First-principles data

Q: What does r²SCAN give for MnAlSi$_{2}$ [Cmc2$_{1}$]?
A: The density is 4.38 g/cm³, the energy above competing phases is 190 meV/atom and the cohesive energy is 4.09 eV/atom.

Task: estimate the r²SCAN result for Mg$_{2}$Ti$_{3}$ [P4/nmm].
Answer: density 3.35 g/cm³, energy above competing phases 31 meV/atom, cohesive energy 3.46 eV/atom and states at Fermi level 0.48 per eV per atom

Q: What does r²SCAN give for ZrTiMn$_{2}$Ge$_{2}$ [P-62m]?
A: The density is 6.72 g/cm³, the energy above competing phases is 7 meV/atom, the cohesive energy is 4.74 eV/atom and the states at Fermi level is 0.39 per eV per atom.

Task: estimate the r²SCAN result for ThB$_{2}$ [P6/mmm].
Answer: density 10.30 g/cm³, energy above competing phases 58 meV/atom, cohesive energy 6.57 eV/atom and states at Fermi level 0.24 per eV per atom

Task: estimate the r²SCAN+rVV10 result for YC [Pna21].
Answer: density 4.86 g/cm³, energy above competing phases 45 meV/atom, cohesive energy 6.46 eV/atom and states at Fermi level 0.29 per eV per atom

Task: estimate the r²SCAN result for HfMnNiZn$_{2}$Ge$_{4}$ [P3m1].
Answer: density 7.29 g/cm³, energy above competing phases 51 meV/atom, cohesive energy 3.90 eV/atom and states at Fermi level 0.17 per eV per atom

Task: estimate the r²SCAN result for Th$_{3}$IrH$_{4}$O$_{4}$ [Amm2].
Answer: density 10.97 g/cm³, energy above competing phases 35 meV/atom, cohesive energy 6.13 eV/atom and states at Fermi level 0.23 per eV per atom

Q: What does vdW-DF-cx give for PdS2O7 [Cmcm]?
A: The density is 3.35 g/cm³ and the energy above competing phases is -5 meV/atom.

Q: What does r²SCAN+rVV10 give for Cu$_{2}$MgGeSe$_{4}$ [Pc]?
A: The density is 5.01 g/cm³, the energy above competing phases is 32 meV/atom and the cohesive energy is 3.68 eV/atom.

Task: estimate the r²SCAN+rVV10 result for MoPt$_{3}$P$_{5}$ [Pca2$_{1}$].
Answer: density 9.77 g/cm³, energy above competing phases 140 meV/atom, cohesive energy 5.27 eV/atom and states at Fermi level 0.29 per eV per atom

Task: estimate the r²SCAN+U+rVV10 result for ZnNiSb$_{2}$O$_{5}$ [P-1].
Answer: density 5.94 g/cm³ and energy above competing phases 65 meV/atom

Q: What does r²SCAN give for Ca$_{2}$ZrO$_{3}$ [P6$_{3}$/mmc]?
A: The density is 4.71 g/cm³, the energy above competing phases is 80 meV/atom and the cohesive energy is 6.10 eV/atom.

Q: What does r²SCAN give for Ba3MgMn6Cu2As6Te2 [Imm2]?
A: The density is 5.61 g/cm³, the energy above competing phases is 67 meV/atom and the cohesive energy is 3.67 eV/atom.

Q: What does r²SCAN give for MnPd [P2$_{1}$/c]?
A: The density is 8.97 g/cm³, the energy above competing phases is 112 meV/atom, the cohesive energy is 4.10 eV/atom and the states at Fermi level is 0.38 per eV per atom.

Task: estimate the r²SCAN+rVV10 result for CuPtMo2S6 [P-3m1].
Answer: density 6.14 g/cm³, energy above competing phases 42 meV/atom, cohesive energy 4.79 eV/atom and states at Fermi level 0.32 per eV per atom

Q: What does r²SCAN+rVV10 give for LaMnRuO6 [P312]?
A: The density is 5.68 g/cm³, the energy above competing phases is -24 meV/atom and the cohesive energy is 5.76 eV/atom.

Q: What does r²SCAN give for Sr$_{2}$NbMoO$_{6}$ [I4/m]?
A: The density is 5.89 g/cm³, the energy above competing phases is 2 meV/atom and the cohesive energy is 6.19 eV/atom.

Q: What does r²SCAN+U give for CuCoInO$_{4}$ [Imma]?
A: The density is 6.25 g/cm³.

Task: estimate the r²SCAN result for WRe$_{3}$C$_{2}$ [P6$_{3}$/mmc].
Answer: density 18.10 g/cm³, cohesive energy 7.70 eV/atom and states at Fermi level 0.307 per eV per atom

Q: What does r²SCAN give for TaV2In [R-3m]?
A: The density is 9.68 g/cm³, the energy above competing phases is 59 meV/atom, the cohesive energy is 4.98 eV/atom and the states at Fermi level is 0.42 per eV per atom.

Task: estimate the r²SCAN result for CsRuO4Cl [F-43m] (spin-paired calculation).
Answer: density 3.91 g/cm³ and cohesive energy 3.94 eV/atom

Q: What does r²SCAN+U give for BaNiTiO$_{4}$ [Pmc2$_{1}$]?
A: The density is 5.88 g/cm³ and the energy above competing phases is 225 meV/atom.

Task: estimate the r²SCAN result for ZrOsTe [F-43m].
Answer: density 10.73 g/cm³, energy above competing phases 196 meV/atom and cohesive energy 5.91 eV/atom

Q: What does r²SCAN+U give for MnSi$_{2}$B$_{2}$O$_{8}$ [Pnma]?
A: The density is 3.32 g/cm³ and the energy above competing phases is 31 meV/atom.